| Compound | System | Method | Remark | Thermochemical threshold energy at 0 K [eV] |
|---|---|---|---|---|
| gas-phase dissociative ionization e⁻ + SnMe3(OPh) → SnMe3⁺ + OPh + 2 e⁻ | - | PBE0-D3(BJ)//ωB97X-D3(BJ) | not checked against measurements | 9.11 |
| dissociative electron attachment to gas-phase CuCl(OH) yielding Cu(OH)⁻ + Cl | - | r2SCAN-D4//ωB97X-D3(BJ) | not checked against measurements; the double hybrid and the other functionals disagree | 2.48 |
| gas-phase ion-pair formation e⁻ + ZnMe(SMe) → Zn(SMe)⁺ + CH3⁻ + e⁻ | - | r2SCAN-D4//ωB97X-D3(BJ) | not checked against measurements | 10.93 |
| dissociative electron attachment to gas-phase BiI3 yielding BiI2⁻ + I | - | B2GP-PLYP-D3(BJ)//ωB97X-D3(BJ) | not checked against measurements | -0.53 |
| gas-phase dissociative ionization e⁻ + B(vinyl)Cl2 → B(vinyl)Cl⁺ + Cl + 2 e⁻ | - | CCSD(T)//ωB97X-D3(BJ) | not checked against measurements | 11.88 |
| gas-phase SiH3⁺ formation via e⁻ + NSi2H6 → SiH3N + SiH3⁺ + 2e⁻ | parent molecule: disilylaminyl radical | CCSD(T)//ωB97X-D3(BJ) | not checked against measurements | 12.11 |
| electron-induced heterolytic cleavage GaH3 → GaH2⁺ + H⁻ in the gas phase | - | PBE0-D3(BJ)//ωB97X-D3(BJ) | not checked against measurements | 9.74 |
| gas-phase electron-impact dissociative ionization TeO2Cl2 + e⁻ → O⁺ + TeOCl2 + 2e⁻ | - | PBE0-D3(BJ)//ωB97X-D3(BJ) | not checked against measurements | 15.72 |
| dissociative electron attachment to gas-phase MnH(CO)4 yielding Mn(CO)4⁻ + H | - | PBE0-D3(BJ)//ωB97X-D3(BJ) | not checked against measurements; the double hybrid and the other functionals disagree | 0.41 |
| gas-phase dissociative ionization e⁻ + SH(NEtMe) → S(NEtMe) + H⁺ + 2 e⁻ | - | r2SCAN-D4//ωB97X-D3(BJ) | not checked against measurements | 16.37 |
| gas-phase ion-pair formation e⁻ + Ru(allyl)Cl(CO)2 → Ru(allyl)(CO)2⁺ + Cl⁻ + e⁻ | - | r2SCAN-D4//ωB97X-D3(BJ) | not checked against measurements | 6.96 |
| gas-phase dissociative electron attachment e⁻ + VCl3(SMe) → VCl2(SMe) + Cl⁻ | - | r2SCAN-D4//ωB97X-D3(BJ) | not checked against measurements | 0.14 |